{"formula": "the gas-phase reaction Ca(Me-amd)2 + H2O → Ca(OH)(Me-amd) + HMe-amd", "case": "Me-amd: N,N'-dimethylacetamidinato", "xc": "ωB97M-V//PBE0-D3(BJ)", "remark": "not checked against measurements; the saddle lies below the separated products; the reactants first form a complex; the barrier from the reactants' complex may be much higher", "ΔG^‡ at 298 K, 1 bar for one step, referenced to isolated reactants [kJ/mol]": -22, "ΔG^‡ at 500 K, 1 bar for one step, referenced to isolated reactants [kJ/mol]": 6, "ΔG^‡ at 700 K, 1 bar for one step, referenced to isolated reactants [kJ/mol]": 34}
{"formula": "the aqueous oxidation of the Si-Sb bond of SiH2(OH)-SbH2 (a cluster model of antimony-doped silicon) by H2O2 with NH3", "case": "3 further explicit waters, etchant at 1 mol/L, its parts already together, multistep oxidation", "xc": "r2SCAN-D4/SMD//B3LYP-D4", "remark": "this method missed its lab check; the change with temperature is unreliable", "decadic logarithm of the Eyring–Polanyi rate per bond in s⁻¹ at 80 °C with the pre-formed etchant complex at 1 mol dm⁻³": 5.2}
{"formula": "Ti at the coincidence interface of Rh(111) with Ti(0001)", "case": "one solute atom per 1.00 nm², matched at 16:13 surface cells, rotated by 13.9°, Ti strained by 1.6% and 1.6%", "xc": "r2SCAN", "remark": "this method missed its lab check; an idealized interface, with no sites tried inside the Ti; the conductor would break within itself first", "free-surface minus interface segregation energy per solute atom (Rice-Wang, negative = embrittling), with the solute on the Rh fracture surface [eV]": -0.50, "solute-induced change in work of separation, with the solute on the Rh side after fracture [J m⁻²]": -0.08}
{"formula": "extra O atom at an interstitial site near the amorphous Al2O3/amorphous InGa3Zn2O8 interface", "case": "a-InGa3Zn2O8, 0.8 Å from interface 1, bonding 1 O + 1 Zn (charge +1) / 1 Al + 1 Ga + 1 Zn (charge -2)", "xc": "HISS", "remark": "one site in one model; the same calculation in HSE06 missed its lab check", "E(+1/0) − EV, with EV of amorphous InGa3Zn2O8 [eV]": 2.34}